Computed values

Compound  Space group  System  Functional  Remark  Transverse orbital magnetoresistance Δρ/ρ (averaged over three axes, with field times mean free path at 100 T nm) [%]  Transverse orbital magnetoresistance Δρ/ρ (averaged over three axes, with field times mean free path at 1000 T nm) [%]  Longitudinal orbital magnetoresistance Δρ/ρ (averaged over three axes, with field times mean free path at 100 T nm) [%]  Longitudinal orbital magnetoresistance Δρ/ρ (averaged over three axes, with field times mean free path at 1000 T nm) [%]
orthorhombic intermetallic La11Ni4In9  Cmmm  r2SCAN structure, axes c < a < b  PBEsol + Boltzmann transport with a constant mean free path  not checked against measurements  6.3  130  2.7  29